Calculated properties

- orthorhombic Ir$_5$PtW$_2$ in No. 38, neutral W vacancy defect ($\mathrm{Vac_{W}}$) (site 1 of 2), 32-atom cell: hybrid DFT (HSE06) electronic DOS in a window of about ±0.4 eV centered on the Fermi energy 0.426 states/eV per atom
- rhombohedral ordered Sn$_{0.1}$Ge$_{0.8}$Si$_{0.1}$ in No. 160: r2SCAN+SOC electronic DOS in a window of about ±0.4 eV centered on the Fermi energy 0.038 states/eV per atom
- trigonal ordered HfSe$_{1.75}$Te$_{0.25}$ in No. 156: r2SCAN+D3(BJ) electronic DOS in a window of about ±0.4 eV centered on the Fermi energy 0.152 states/eV per atom
- rhombohedral Mo$_2$Ta$_3$ in No. 166, substitutional Ti on the Ta site ($\mathrm{Ti_{Ta}}$) (next to 7 Mo and 7 Ta), 1 in 21: HSE12 electronic DOS in a window of about ±0.4 eV centered on the Fermi energy 0.609 states/eV per atom
- Fr2CrSe2 in Ibam: DFT (r2SCAN) electronic DOS in a window of about ±0.4 eV centered on the Fermi energy 0.411 states/eV per atom, spin polarisation in the vicinity of the Fermi level 100 %, highest spin moment of any atom 3.676 μB
- tetragonal Pt$_6$SnTi in No. 123: r2SCAN+SOC electronic DOS in a window of about ±0.4 eV centered on the Fermi energy 0.399 states/eV per atom
- trigonal zirconium ruthenium phosphide in No. 157, substitutional Sb on the P site ($\mathrm{Sb_{P}}$) (next to 3 Ru and 6 Zr), 1 in 9: DFT (r2SCAN) (remark: doubtful: the average over energy may be far from the value at the Fermi level itself, and can even change the other way) electronic DOS in a window of about ±0.4 eV centered on the Fermi energy 0.468 states/eV per atom
- monoclinic ordered PdNiGe$_{1.25}$Si$_{0.75}$ in No. 6, substitutional Cu on the Ni site ($\mathrm{Cu_{Ni}}$) (next to 5 Ge, 3 Ni, 1 Pd and 1 Si), 1 in 8: DFT-PBEsol electronic DOS in a window of about ±0.4 eV centered on the Fermi energy 0.313 states/eV per atom
- hexagonal ZrO in P-62m, Ir substituting for Zr (6-fold site), 1 in 27: DFT-PBEsol electronic DOS in a window of about ±0.4 eV centered on the Fermi energy 0.145 states/eV per atom
- CaPd6Sn6 in C2/m: r2SCAN+SOC electronic DOS in a window of about ±0.4 eV centered on the Fermi energy 0.398 states/eV per atom
- HfZrV4 in F-43m, Ti substituting for Hf, 1 in 4: vdW-DF3-opt2 electronic DOS in a window of about ±0.4 eV centered on the Fermi energy 1.815 states/eV per atom
- orthorhombic Ga$_3$Zn$_3$Zr$_2$ in No. 47: DFT (r2SCAN) electronic DOS in a window of about ±0.4 eV centered on the Fermi energy 0.244 states/eV per atom
- monoclinic NbO$_8$Ti$_3$ in No. 8, neutral Ti vacancy defect ($\mathrm{Vac_{Ti}}$) (site 1 of 3), 36-atom cell: DFT-PBEsol electronic DOS in a window of about ±0.4 eV centered on the Fermi energy 0.402 states/eV per atom
- monoclinic CuHf$_6$Pd in No. 12: r2SCAN+rVV10 electronic DOS in a window of about ±0.4 eV centered on the Fermi energy 0.840 states/eV per atom
- rhombohedral Hf$_6$InN in No. 148: DFT (r2SCAN) electronic DOS in a window of about ±0.4 eV centered on the Fermi energy 0.712 states/eV per atom
- Sc2C in P-3m1, Na substituting for Sc, 1 in 18: DFT (r2SCAN) electronic DOS in a window of about ±0.4 eV centered on the Fermi energy 0.672 states/eV per atom